Simulation summary

According to HSE, a (10-10)-oriented Al2ZnY3 surface (P-3m1) (4.4 Å film) has a work function of 3.3 eV.
According to r²SCAN, a (11-20)-oriented InAg4Au surface (P3m1) (8.9 Å film) has a work function of 4.2 eV.